{"compound": "Ni4SiGe3", "space_group": "Pm", "method": "SCAN", "remark": "doubtful: it includes the strain energy of another functional's geometry", "E_form [eV/atom]": -0.39}
{"compound": "In2B2N2SbAs", "space_group": "R3m", "system": "1/1 SL", "method": "PBE+D3(BJ)", "remark": "doubtful: it includes the strain energy of another functional's geometry", "E_form [eV/atom]": 0.02}
{"compound": "Cs2WBr3Cl3", "space_group": "R-3m", "system": "2 + 2 superlattice", "method": "MACE-MPA-0 (machine-learned potential)", "cell volume per atom [Å³/atom]": 36.0}
{"compound": "HfTiC2", "space_group": "P-6m2", "method": "MACE-MPA-0 (machine-learned potential)", "remark": "doubtful: it relaxed to a cell whose proportions differ from the given one's by over 8%", "E_form [eV/atom]": -0.77}
{"compound": "Ti2MoWCN", "space_group": "Imm2", "system": "1/1 SL", "method": "DFT (PBE)", "cell volume per atom [Å³/atom]": 12.7}
{"compound": "GaTe", "system": "free-standing 2D crystal, 180°-twisted bilayer, Te-on-Ga stacking", "method": "PBE+D3(BJ)", "VBM depth below vacuum [eV]": 4.88}
{"compound": "SnS2", "system": "free-standing 2D crystal, parallel bilayer, S-on-Sn stacking", "method": "MS2", "VBM depth below vacuum [eV]": 7.02}
{"compound": "Bi2Te2S", "system": "sheet, two layers, parallel, Te over Te", "method": "r2SCAN+rVV10", "VBM depth below vacuum [eV]": 5.53}
{"compound": "Sb2SeTe2", "system": "free-standing 2D crystal, 180°-twisted bilayer, Se-on-Te stacking", "method": "DFT-LDA", "remark": "doubtful", "E_vac − E_CBM [eV]": 4.37}
{"compound": "ZrSnSSe3", "space_group": "P3m1", "system": "1 + 1 superlattice", "method": "PBE+D3(BJ)", "cell volume per atom [Å³/atom]": 24.4}
{"compound": "VAsBr", "system": "free-standing 2D crystal, bilayer, 0° twist, As at the hollow site", "method": "PBE+D3(BJ)", "DOS within ~0.2 eV of EF [states/eV per atom]": 0.632, "spin polarization near the Fermi level [%]": -19.99, "largest local magnetic moment (spin contribution) [μ_B]": 0.744, "interlayer binding energy of the bilayer [J m⁻²]": 0.568}
{"compound": "InSe", "system": "free-standing 2D crystal, 180°-twisted bilayer, Se-on-In stacking", "method": "r2SCAN+rVV10", "VBM depth below vacuum [eV]": 5.94}
{"compound": "GaAlAsSb", "space_group": "R3m", "method": "HSE06@PBE", "computed Eg [eV]": 1.04}
{"compound": "HfZrO4", "space_group": "P-4m2", "method": "DFT (PBEsol)", "cell volume per atom [Å³/atom]": 10.9}
{"compound": "Cd4TeSSe2", "space_group": "P3m1", "system": "1/1 SL", "method": "DFT (PBE)", "remark": "doubtful: the gap is so narrow that the bands may be crossed or inverted", "computed Eg [eV]": 0.03}
{"compound": "LaScTaNbO8", "space_group": "Cm", "system": "2 + 2 superlattice", "method": "DFT (PBEsol)", "mean bond length at the Ta site for 6-fold coordination [Å]": 1.989, "mean bond length at the Nb site for 6-fold coordination [Å]": 1.990}
{"compound": "CsCaYTe3", "space_group": "Cmcm", "method": "MACE-MPA-0 (machine-learned potential)", "cell volume per atom [Å³/atom]": 41.6}
{"compound": "HfZrCN", "space_group": "P3m1", "method": "vdW-DF-cx", "cell volume per atom [Å³/atom]": 12.2}
{"compound": "Cd2ZnHgS2Se2", "space_group": "Pm", "system": "2/2 SL", "method": "HSE06 hybrid DFT", "computed Eg [eV]": 1.11}
{"compound": "InAl2N3", "space_group": "Imm2", "method": "DFT (PBE)", "cell volume per atom [Å³/atom]": 12.2}
{"compound": "NiAuMgZn", "space_group": "P4/mmm", "system": "1/1 SL", "method": "MACE-MPA-0 (machine-learned potential)", "modulus of rigidity (Hill average) [GPa]": 33.41, "modulus of elasticity (Hill average) [GPa]": 88.85, "elastic stiffness coefficient c11 [GPa]": 137.7, "elastic stiffness coefficient c12 [GPa]": 32.96, "elastic stiffness coefficient c13 [GPa]": 85.94, "elastic stiffness coefficient c33 [GPa]": 113.7}
{"compound": "rhombohedral Ni3Se2", "space_group": "R32", "method": "DFT (PBEsol)", "E_form [eV/atom]": -0.31, "experiment": "formation enthalpy = -179.5 kJ/mol (298.15 K, direct reaction calorimetry)"}
{"compound": "Nb2AsP", "space_group": "Pmm2", "system": "1/1 SL", "method": "DFT (PBEsol)", "cell volume per atom [Å³/atom]": 16.3}
{"compound": "CoCl2", "system": "free-standing 2D crystal, bilayer, parallel stacking, Cl above subsurface Cl", "method": "DFT-LDA", "E_vac − EF [eV]": 6.23}